Computed values

Q: What does DFT (r2SCAN) give for an O atom (neighbours Zn at 1.95 Å (which has 4 O), In at 2.11 Å (5 O), In at 2.15 Å (5 O), In at 2.22 Å (6 O); 3.22 Å from the defect) at an O vacancy (charge +1; the missing O was bonded to 2 In, 1 Ga and 1 Zn; nearest metals In at 1.9 Å, Zn at 2.2 Å, In at 2.4 Å, Ga at 2.6 Å and Ga at 3.7 Å) in amorphous In-Ga-Zn oxide (In:Ga:Zn = 2:3:1) (remark: a learned potential made the glass; it may ionize in a larger cell; this form is never the stable one in HSE06)?
A: The atomic s spin population ρ_s in the PAW sphere is 0.006 electrons and the l = 1 projected spin population in the atom's PAW augmentation sphere is 0.042 electrons.

Q: What does HSE06 on r2SCAN geometries give for an In atom (neighbours O at 2.00, 2.06, 2.17, 2.18 and 2.24 Å; nearest metal Zn at 3.09 Å; 4.73 Å from the defect) at an O vacancy holding two H (charge +1; as H2; the missing O was bonded to 2 In and 1 Ga; nearest metals In at 2.1 Å, Ga at 2.3 Å, In at 3.0 Å, Ga at 3.7 Å and Ga at 3.8 Å) in amorphous-phase InGaZnO4 (remark: a learned potential made the glass; it may ionize in a larger cell; this form is never the stable one in HSE06)?
A: The atomic s spin population ρ_s in the PAW sphere is 0.006 electrons, the l = 1 projected spin population in the atom's PAW augmentation sphere is 0.000 electrons and the d-projected spin population within the atomic PAW sphere is 0.000 electrons.

Q: What does LAK on r2SCAN geometries give for a Zn atom (neighbours O at 1.91, 2.00, 2.06 and 2.09 Å; nearest metal Zn at 2.66 Å; 4.35 Å from the defect) at an O vacancy (charge +1; the missing O was bonded to 2 Ga and 2 Zn; nearest metals Ga at 1.7 Å, Zn at 2.0 Å, Ga at 2.5 Å, Zn at 2.7 Å and Zn at 2.9 Å) in non-crystalline Ga-Zn oxide of metal composition Ga:Zn = 1:1 (remark: a learned potential made the glass; this form is never the stable one in HSE06)?
A: The atomic s spin population ρ_s in the PAW sphere is 0.002 electrons, the l = 1 projected spin population in the atom's PAW augmentation sphere is 0.001 electrons and the d-projected spin population within the atomic PAW sphere is 0.000 electrons.

Task: estimate the DFT (r2SCAN) result for an O atom (neighbours Ga at 1.83 Å (which has 3 O), Ga at 1.88 Å (5 O), Ga at 1.98 Å (5 O); 2.91 Å from the defect) at an O vacancy (charge +1; the missing O was bonded to 3 Ga; nearest metals Ga at 1.9 Å, Ga at 2.3 Å, Ga at 2.5 Å, Ga at 2.7 Å and Ga at 2.9 Å) in amorphous-phase Ga2O3 (remark: a learned potential made the glass; the structure isn't a minimum in HSE06; this form is never the stable one in HSE06).
Answer: atomic s spin population ρ_s in the PAW sphere 0.004 electrons and l = 1 projected spin population in the atom's PAW augmentation sphere 0.062 electrons

Task: estimate the DFT (r2SCAN) result for an O atom (neighbours Ga at 1.85 Å (which has 4 O), Zn at 1.97 Å (4 O), Zn at 2.00 Å (3 O), Zn at 2.41 Å (5 O); 3.09 Å from the defect) at an O vacancy (charge +1; the missing O was bonded to 4 Zn; nearest metals Zn at 1.5 Å, Zn at 2.0 Å, Zn at 2.0 Å, Zn at 2.9 Å and Zn at 3.5 Å) in amorphous Ga-Zn oxide (Ga:Zn = 1:5) (remark: a learned potential made the glass; this form is never the stable one in HSE06).
Answer: atomic s spin population ρ_s in the PAW sphere 0.002 electrons and l = 1 projected spin population in the atom's PAW augmentation sphere 0.037 electrons

Q: What does HSE06 on r2SCAN geometries give for a Zn atom (neighbours O at 1.93, 1.97, 2.02 and 2.31 Å; nearest metal Ga at 2.87 Å; 1.96 Å from the defect) at an O vacancy (charge +1; the missing O was bonded to 2 Ga and 1 Zn; nearest metals Ga at 1.7 Å, Ga at 1.8 Å, Zn at 2.0 Å, Ga at 2.7 Å and Zn at 3.4 Å) in amorphous indium gallium zinc oxide with an atomic ratio of In:Ga:Zn = 1:3:2 (remark: a learned potential made the glass; this form is never the stable one in HSE06)?
A: The atomic s spin population ρ_s in the PAW sphere is 0.011 electrons, the l = 1 projected spin population in the atom's PAW augmentation sphere is 0.030 electrons and the d-projected spin population within the atomic PAW sphere is 0.016 electrons.

Task: estimate the DFT (r2SCAN) result for a Ga atom (neighbours O at 1.81, 1.84 and 1.87 Å; nearest metal Ga at 2.80 Å; 1.69 Å from the defect) with the most spin in its sphere at an O vacancy (charge +1; the missing O was bonded to 3 Ga; nearest metals Ga at 1.7 Å, Ga at 1.9 Å, Ga at 2.3 Å, In at 3.5 Å and Ga at 3.7 Å) in non-crystalline In-Ga oxide of metal composition In:Ga = 1:5 (remark: a learned potential made the glass; this form is never the stable one in HSE06).
Answer: atomic s spin population ρ_s in the PAW sphere 0.064 electrons, l = 1 projected spin population in the atom's PAW augmentation sphere 0.097 electrons and d-projected spin population within the atomic PAW sphere 0.016 electrons

Task: estimate the LAK on r2SCAN geometries result for an O atom (neighbours Ga at 1.94 Å (which has 5 O), Ga at 1.97 Å (4 O), Zn at 2.09 Å (3 O), In at 2.20 Å (5 O); 2.48 Å from the defect) at an O vacancy (charge +1; the missing O was bonded to 1 Ga and 3 Zn; nearest metals Zn at 1.8 Å, Zn at 1.8 Å, Zn at 2.1 Å, Ga at 2.7 Å and In at 3.5 Å) in amorphous In-Ga-Zn oxide (In:Ga:Zn = 1:2:1) (remark: a learned potential made the glass; it may ionize in a larger cell; this form is never the stable one in HSE06).
Answer: atomic s spin population ρ_s in the PAW sphere 0.004 electrons and l = 1 projected spin population in the atom's PAW augmentation sphere 0.028 electrons

Q: What does LAK on r2SCAN geometries give for an O atom (neighbours Zn at 1.89 Å (which has 4 O), In at 2.04 Å (5 O), In at 2.17 Å (5 O); 2.78 Å from the defect) at an O vacancy (charge +1; the missing O was bonded to 3 In and 2 Zn; nearest metals Zn at 1.8 Å, In at 2.2 Å, In at 2.4 Å, Zn at 2.5 Å and In at 2.7 Å) in non-crystalline In-Zn oxide of metal composition In:Zn = 1:2 (remark: a learned potential made the glass; it may ionize in a larger cell; this form is never the stable one in HSE06)?
A: The atomic s spin population ρ_s in the PAW sphere is 0.003 electrons and the l = 1 projected spin population in the atom's PAW augmentation sphere is 0.036 electrons.

Task: estimate the LAK on r2SCAN geometries result for a Zn atom (neighbours O at 1.97, 2.02, 2.03 and 2.03 Å; nearest metal Zn at 2.69 Å; 5.11 Å from the defect) at an O vacancy (charge +1; the missing O was bonded to 1 In and 3 Zn; nearest metals Zn at 1.9 Å, Zn at 2.0 Å, Zn at 2.1 Å, In at 2.2 Å and Zn at 3.1 Å) in non-crystalline In-Zn oxide of metal composition In:Zn = 1:3 (remark: a learned potential made the glass; it may ionize in a larger cell; this form is never the stable one in HSE06).
Answer: atomic s spin population ρ_s in the PAW sphere 0.002 electrons, l = 1 projected spin population in the atom's PAW augmentation sphere 0.002 electrons and d-projected spin population within the atomic PAW sphere 0.001 electrons

Task: estimate the LAK on r2SCAN geometries result for an In atom (neighbours O at 2.09, 2.10, 2.11, 2.24, 2.30 and 2.31 Å; nearest metal Zn at 2.98 Å; 4.73 Å from the defect) at an O vacancy (charge +1; the missing O was bonded to 4 Zn; nearest metals Zn at 1.8 Å, Zn at 2.1 Å, Zn at 2.7 Å, Zn at 2.8 Å and Ga at 3.5 Å) in amorphous indium gallium zinc oxide with an atomic ratio of In:Ga:Zn = 1:3:6 (remark: a learned potential made the glass; this form is never the stable one in HSE06).
Answer: atomic s spin population ρ_s in the PAW sphere 0.001 electrons, l = 1 projected spin population in the atom's PAW augmentation sphere 0.000 electrons and d-projected spin population within the atomic PAW sphere 0.000 electrons

Q: What does HSE06 on r2SCAN geometries give for an In atom (neighbours O at 2.06, 2.09, 2.11, 2.11 and 2.29 Å; nearest metal Zn at 3.10 Å; 2.42 Å from the defect) at an O vacancy (charge +1; the missing O was bonded to 3 In; nearest metals In at 2.2 Å, In at 2.2 Å, In at 2.4 Å, Zn at 3.2 Å and Zn at 3.4 Å) in non-crystalline In-Zn oxide of metal composition In:Zn = 1:1 (remark: a learned potential made the glass; it may ionize in a larger cell; this form is never the stable one in HSE06)?
A: The atomic s spin population ρ_s in the PAW sphere is 0.006 electrons, the l = 1 projected spin population in the atom's PAW augmentation sphere is 0.003 electrons and the d-projected spin population within the atomic PAW sphere is 0.002 electrons.

Task: estimate the HSE06 on r2SCAN geometries result for a Zn atom (neighbours O at 1.90, 1.95 and 2.09 Å; nearest metal Zn at 2.66 Å; 1.29 Å from the defect) with the most spin in its sphere at an O vacancy (charge +1; the missing O was bonded to 1 In and 3 Zn; nearest metals Zn at 1.3 Å, Zn at 1.7 Å, Zn at 2.3 Å, In at 2.6 Å and Zn at 3.3 Å) in amorphous In-Zn oxide (In:Zn = 1:5) (remark: a learned potential made the glass; it may ionize in a larger cell; this form is never the stable one in HSE06).
Answer: atomic s spin population ρ_s in the PAW sphere 0.063 electrons, l = 1 projected spin population in the atom's PAW augmentation sphere 0.052 electrons and d-projected spin population within the atomic PAW sphere 0.007 electrons

Q: What does DFT (r2SCAN) give for an O atom (neighbours In at 2.13 Å (which has 5 O), In at 2.16 Å (6 O), In at 2.20 Å (4 O), In at 2.32 Å (5 O); 3.13 Å from the defect) at an O vacancy (charge +1; the missing O was bonded to 3 In and 1 Zn; nearest metals Zn at 1.9 Å, In at 2.1 Å, In at 2.6 Å, In at 2.6 Å and In at 3.2 Å) in amorphous indium gallium zinc oxide with an atomic ratio of In:Ga:Zn = 2:1:3 (remark: a learned potential made the glass; it may ionize in a larger cell; this form is never the stable one in HSE06)?
A: The atomic s spin population ρ_s in the PAW sphere is 0.007 electrons and the l = 1 projected spin population in the atom's PAW augmentation sphere is 0.049 electrons.

Q: What does DFT (r2SCAN) give for an O atom (neighbours Zn at 1.88 Å (which has 4 O), In at 2.18 Å (6 O), In at 2.18 Å (6 O), In at 2.27 Å (6 O); 2.42 Å from the defect) with the most spin in its sphere at interstitial H (charge 0; as H on metal; nearest metals Zn at 1.7 Å, In at 1.8 Å, Zn at 2.7 Å, Ga at 3.3 Å and In at 3.4 Å) in amorphous indium gallium zinc oxide with an atomic ratio of In:Ga:Zn = 1:1:2 (remark: a learned potential made the glass; the structure isn't a minimum in HSE06; this form is never the stable one in HSE06)?
A: The atomic s spin population ρ_s in the PAW sphere is 0.004 electrons and the l = 1 projected spin population in the atom's PAW augmentation sphere is 0.185 electrons.

Q: What does LAK on r2SCAN geometries give for an O atom (neighbours Zn at 1.99 Å (which has 4 O), Zn at 1.99 Å (4 O), In at 2.16 Å (5 O), In at 2.26 Å (6 O); 2.7 Å from the defect) at interstitial H (charge 0; as H on metal; nearest metals Zn at 1.7 Å, In at 2.0 Å, Zn at 3.1 Å, In at 3.2 Å and Ga at 3.3 Å) in amorphous indium gallium zinc oxide with an atomic ratio of In:Ga:Zn = 2:1:2 (remark: a learned potential made the glass; the structure isn't a minimum in HSE06; this form is never the stable one in HSE06)?
A: The atomic s spin population ρ_s in the PAW sphere is 0.003 electrons and the l = 1 projected spin population in the atom's PAW augmentation sphere is 0.076 electrons.

Q: What does LAK on r2SCAN geometries give for a Zn atom (neighbours O at 1.98, 1.98 and 1.99 Å; nearest metal Ga at 2.90 Å; 1.92 Å from the defect) at an O vacancy holding one H (charge 0; as H on metal; the missing O was bonded to 1 Ga and 2 Zn; nearest metals Ga at 1.8 Å, Zn at 1.9 Å, Zn at 2.1 Å, Zn at 3.2 Å and Zn at 3.2 Å) in amorphous indium gallium zinc oxide with an atomic ratio of In:Ga:Zn = 1:1:4 (remark: a learned potential made the glass; this form is never the stable one in HSE06)?
A: The atomic s spin population ρ_s in the PAW sphere is 0.024 electrons, the l = 1 projected spin population in the atom's PAW augmentation sphere is 0.029 electrons and the d-projected spin population within the atomic PAW sphere is 0.013 electrons.